First-principles data

With r²SCAN, we obtain for Ga$_{12}$Zr (Fm-3m) an atomic volume of 22.0 Å³ per atom.